Calculated properties

Calculations on ZrSnSe<sub>4</sub> (zirconium tin selenide) (P-3m1, #164) with a fit to the RPA's screening (on r2SCAN's bands) yield an inverse range of the screening of 1.23 Å⁻¹. Calculations on yttrium oxytelluride (Y<sub>2</sub>O<sub>2</sub>Te) (I4/mmm, #139) with a fit to the RPA's screening (on r2SCAN's bands) yield an inverse range of the screening of 1.32 Å⁻¹. Calculations on KAgSe (P4/nmm) with a fit to the RPA's screening (on r2SCAN's bands) yield an inverse range of the screening of 1.23 Å⁻¹. With a fit to the RPA's screening (on r2SCAN's bands), we obtain for La4Mg3O9 (Cc) an inverse range of the screening of 1.38 Å⁻¹.